First-principles data

With ωB97M-V/SMD//B3LYP-D4, we obtain for the aqueous cleavage of the Ga-O bond of GaCl2(H2O)-OGa(OH)2(H2O) (a cluster model of Ga2O3) by HF with H3O⁺ (3 further explicit waters, etchant at 1 mol/L, its parts already together, a path on which the metal first binds the new group) (remark: this method missed its lab check; includes the metal's uptake of water; the metal may hold too few waters; forms with a further bridge, which can be much lower, were left out) a free energy of the pre-reaction complex with respect to the isolated reactants at 25 °C of -50.6 kJ/mol, a free energy of the Ga–F bond-forming transition state TS1 relative to the isolated reactants at 25 °C of -35.1 kJ/mol, a relative free energy of the pre-cleavage intermediate carrying a new non-aqua ligand on the metal (25 °C, sum of isolated reactants set to zero) of -56.3 kJ/mol and a ΔGPC relative to isolated reactants (T = 25 °C) of -45.2 kJ/mol.
Calculations on the SiF3-N(SiH3)2 + H2O reaction in aqueous solution (Si–N cleavage, silicon nitride cluster model) (pure water, 6 explicit water molecules added, via the associative pathway) with LC-ωPBE-D3(BJ)/SMD//B3LYP-D4 (remark: this method missed its lab check) yield a free energy of the pre-reaction complex with respect to the isolated reactants at 25 °C of 24.5 kJ/mol, a G(first intermediate, adduct) − G(separated reactants) at 25 °C of -6.6 kJ/mol, a ΔG of TS2 vs. separated reactants (H transfer, 25 °C) of 0.4 kJ/mol, a second-intermediate free energy referenced to the free reactants (adduct, 25 °C) of -1.3 kJ/mol, a ΔG(TS3, H transfer) vs. separated reactants at 25 °C of 13.4 kJ/mol and a Gibbs free energy of the third intermediate (adduct) relative to the separated reactants at 25 °C of 4.1 kJ/mol.
Calculations on the aqueous cleavage of the B-O bond of B(OH)2-OSi(OH)3 (a cluster model of borosilicate glass) by water (1 further explicit water, in pure water, associative path) with PBE0-D3(BJ)/SMD//B3LYP-D4 (remark: this method missed its lab check) yield a free energy of the pre-reaction complex with respect to the isolated reactants at 25 °C of 7.5 kJ/mol, a free energy of the B–O bond-forming transition state TS1 relative to the isolated reactants at 25 °C of 40.7 kJ/mol, a ΔGIM relative to the sum of the isolated reactants (adduct intermediate, T = 25 °C) of 37.2 kJ/mol, a ΔG(TS2, B–O cleavage + 2 H transfers) vs. separated reactants at 25 °C of 77.1 kJ/mol and a ΔGPC relative to isolated reactants (T = 25 °C) of 11.4 kJ/mol.
With PBE0-D3(BJ)/SMD//B3LYP-D4, we obtain for Ge-Si bond breaking by HF2⁻(aq) in SiGe modeled as a GeH2(SiH3)-SiH3 cluster (reactants plus 4 explicit H2O, etchant conc. 1 M, direct non-adduct route) (remark: this method missed its lab check) a free energy of the pre-reaction complex with respect to the isolated reactants at 25 °C of 26.1 kJ/mol, a ΔGTS vs. isolated reactants (Ge–F formation + Ge–Si scission + H transfer, T = 25 °C) of 157.2 kJ/mol and a ΔGPC relative to isolated reactants (T = 25 °C) of 37.8 kJ/mol.